Simulation summary

| crystal | space group | system | method | remark | work function Φ [eV] |
|---|---|---|---|---|---|
| Pt$_2$SnBi | #187 | (11$\bar{2}$0) slab, 4.2 Å film | r2SCAN-L | - | 4.04 |
| Ni6AuZn5 | P2/m | (001) surface, 18.7 Å film | DFT (PBEsol) | doubtful: the cell's symmetry or starting geometry may have kept it from a lower structure | 4.93 |
| Sc$_3$AsTe | #11 | (010) slab, 5.9 Å film | DFT-LDA | - | 3.23 |
| NbTe3 | Cmcm | sheet, 1 layer | HSE06+D3(BJ) | doubtful | 4.99 |
| Y$_2$Zn$_6$Ge$_3$ | #189 | (10$\bar{1}$0) slab, 12.9 Å film | HSE06 hybrid DFT | - | 3.78 |
| La$_2$Rh | - | (11$\bar{2}$0)-oriented slab, about 8 Å thick | optPBE-vdW | - | 3.17 |
| Zr8Bi | I4/mmm | (001) surface, 6.3 Å film | DFT (PBEsol) | - | 3.68 |
| Zr$_3$GeO | #63 | (110) slab, 13.4 Å film | r2SCAN+D3(BJ) | - | 3.63 |
| CoCu$_8$ | #139 | (001) slab, 7.1 Å film | r2SCAN meta-GGA | - | 4.59 |
| Ag$_8$Sn | #139 | (001) slab, 6.1 Å film | r2SCAN meta-GGA | - | 4.13 |
| Sr$_4$IrAu | #123 | (101) slab, 16.9 Å film | DFT (PBEsol) | - | 2.62 |
| Al$_2$VO$_5$ | #63 | (010) slab, 9.3 Å film | DFT (PBEsol) | - | 4.64 |
| Hf$_2$Ti$_4$In$_2$C | #139 | (101) slab, 4.9 Å film | r2SCAN+SOC | - | 3.90 |
| SrLaPt$_2$As$_2$ | #164 | (11$\bar{2}$0) slab, 4.3 Å film | r2SCAN+SOC | - | 3.52 |
| CoPtCu2 | I4/mmm | (100) surface, 7.3 Å film | MS-B86bl | - | 4.61 |
| GeTe | - | point defect Va$_{\mathrm{Ge}}^{0}$ in a sheet, 32-atom cell | r2SCAN meta-GGA | doubtful | 5.29 |
| Rh2Pd13 | P-1 | (100) surface, 9.0 Å film | HSE06 hybrid DFT | - | 4.79 |
| Sc$_3$Pt$_2$In | #123 | (101) slab, 6.3 Å film | r2SCAN+SOC | - | 3.86 |
| Hf$_2$Ni$_4$ZnGa | - | (10$\bar{1}$0)-oriented slab, about 10 Å thick | MS-B86bl | - | 3.68 |
| Y$_4$Zn$_3$Al | #166 | (10$\bar{1}$0) slab, 5.8 Å film | r2SCAN+D3(BJ) | - | 3.22 |
| HgGeSe | Pmn21 | (110) surface, 16.6 Å film | DFT (PBEsol) | - | 4.57 |
| RhPt8Pd2 | C2/m | (100) surface, 20.3 Å film | WC | - | 5.06 |
| WMoGe$_4$ | - | (110)-oriented slab, about 9 Å thick, with Ti for the outermost Mo | HSE12 | - | 3.96 |
| WMo$_2$Ge$_6$ | #69 | (010) slab, 8.2 Å film | MS1 | - | 4.46 |